First-principles data

## Zr2AuH2 [I4/mmm]
DFT (r2SCAN) results
theoretical density: 9.39 g/cm³
cohesive energy: 4.47 eV per atom
density of states at the Fermi energy: 0.59 per eV per atom

## BaAg2O2 [P6/mmm, hexagonal]
r2SCAN+rVV10 results
theoretical density: 7.33 g/cm³
cohesive energy: 3.83 eV per atom
density of states at the Fermi energy: 0.308 per eV per atom

## half-Heusler MgPdSb [F-43m]
DFT (r2SCAN) results
theoretical density: 6.72 g/cm³
cohesive energy: 3.45 eV per atom
density of states at the Fermi energy: 0.404 per eV per atom

## Li3VS4 [Pmn2_1, orthorhombic]
DFT (r2SCAN) results
theoretical density: 2.01 g/cm³
formation energy with respect to competing phases: 11 meV atom⁻¹
cohesive energy: 3.90 eV per atom

## CeTh2O6 [I4/mmm, tetragonal]
DFT (r2SCAN) results
theoretical density: 9.07 g/cm³
formation energy with respect to competing phases: 7 meV atom⁻¹
cohesive energy: 7.68 eV per atom

## BaMg2Ag4Si2 [P4/mmm]
DFT (r2SCAN) results
theoretical density: 6.20 g/cm³
formation energy with respect to competing phases: 31 meV atom⁻¹
cohesive energy: 3.16 eV per atom
density of states at the Fermi energy: 0.28 per eV per atom

## PdCuAl2 [Fm-3m, cubic]
DFT (r2SCAN) results
theoretical density: 6.84 g/cm³
cohesive energy: 4.36 eV per atom
density of states at the Fermi energy: 0.197 per eV per atom

## Mg2HgAl [P4/mmm, tetragonal]
DFT (r2SCAN) results
theoretical density: 5.77 g/cm³
formation energy with respect to competing phases: 114 meV atom⁻¹
cohesive energy: 1.92 eV per atom
density of states at the Fermi energy: 0.32 per eV per atom

## fcc MoH
DFT (PBE) results
theoretical density: 9.13 g/cm³
formation energy with respect to competing phases: 42 meV atom⁻¹
cohesive energy: 4.25 eV per atom
density of states at the Fermi energy: 0.51 per eV per atom

## Mo5GaGe2 [I4/mcm]
DFT (r2SCAN) results
theoretical density: 9.60 g/cm³
formation energy with respect to competing phases: 30 meV atom⁻¹
cohesive energy: 4.99 eV per atom
density of states at the Fermi energy: 0.59 per eV per atom

## BeThB2O6 [Pca21], no spin
DFT (r2SCAN) results
theoretical density: 6.82 g/cm³
cohesive energy: 7.02 eV per atom

## Na3TlF6 [R3, rhombohedral]
r2SCAN+rVV10 results
theoretical density: 4.59 g/cm³
formation energy with respect to competing phases: 15 meV atom⁻¹
cohesive energy: 3.74 eV per atom